We ran HSE03 on Sn₅S₂Se₂Te (R3m, rhombohedral) (-1.2% (101̄0) biaxial strain) (remark: doubtful: the cell's symmetry or starting geometry may have kept it from a lower structure) and found that its calculated band gap is 0.00 eV. We ran r2SCAN on Fe3CoSn8 (P422) (remark: not the ground state) and found that its crystallographic density D_x is 8.457 g/cm³, its mean nearest-neighbor separation is 2.752 angstrom, its lattice parameter a is 6.586 angstrom, its c-axis length is 5.324 angstrom, its average distance from Fe to its 10 nearest neighbors is 2.779 angstrom and its average distance from Co to its 10 nearest neighbors is 2.770 angstrom. We ran r²SCAN+D3(BJ) on HfZrS₃Te (P3m1, trigonal) (ε_biax = +1.5% in the (0001) plane, all other strains zero) and found that its mean density of states in a window of roughly ±0.2 eV centred on E_F is 0.170 states/eV per atom, its strain energy per atom is 4.932 meV per atom and its half-trace of the in-plane stress tensor (compression negative) is 2.128 GPa. When K₂TlCl₃ (Immm, orthorhombic) (+1.5% (100) biaxial strain) is calculated with LDA (remark: without LO-TO splitting), the highest phonon wavenumber at q = 0 (without LO–TO splitting) is 165 cm^-1. We ran HSE06 on AgCd₂AlTe₄ (I4̄2m, tetragonal) (at a pressure of 1.5 GPa) (remark: without LO-TO splitting) and found that its highest phonon wavenumber at q = 0 (without LO–TO splitting) is 316 cm^-1. We ran PBEsol on ScCu5 (F-43m) and found that its intrinsic resistivity at 300 K is 27.2 μΩ-cm. When Ge9Si (I-4) is calculated with optB86b-vdW, the V/N is 23.5 Å³ per atom. When rutile tin(IV) oxide (-3% uniaxial deformation along [001], cell otherwise fixed) is calculated with MACE-MPA-0 (machine-learned potential), the strain energy per atom is 13.25 meV per atom and the applied uniaxial stress (σ > 0 for tension) is -11.63 GPa. When DyIrSi₃ (I4mm, tetragonal) (+2% uniaxial deformation along [100], cell otherwise fixed) is calculated with PBEsol, the net magnetic moment μ is 0.92 μ_B/atom. When GeSi₂ (P3̄m1, trigonal) (+1.5% (0001) biaxial strain) is calculated with PET-OMat-S (machine-learned potential), the average lattice thermal conductivity at 300 K is 61.93 W/m-K, the lattice thermal conductivity κ_⊥ (normal to c) at 300 K is 68.62 W/m-K, the κ_L along the c axis at 300 K is 48.56 W/m-K and the directionally averaged lattice thermal conductivity at 300 K without isotope scattering is 70.78 W/m-K. We ran HSE06 on K₂ZrH₆ (P6̄2m, hexagonal) and found that its lowest zone-center optical phonon frequency (negative if imaginary) is 78.54 cm^-1. When YClIBr (C2, monoclinic) is calculated with rVV10, the V/N is 36.7 Å³ per atom.